Simulation summary

Calculations on a surface Ta atom (bonded to 10 Ta, and to 2 Cl and Mo of the adsorbate; 0.2 Å above the adsorbate-free surface's top heavy atom; one of 2 alike) beside reacted MoCl5 (split into Mo (on Ta) and 5 × Cl (on Ta)) on adsorbate-free Ta(110) (coverage 0.81 per nm²) with r2SCAN on r2SCAN+rVV10 geometries (remark: other products may be lower) yield a Bader charge of Ta (ground state) of 0.48 e and a Bader charge of Ta (with the core hole, counting its charge) of -0.24 e.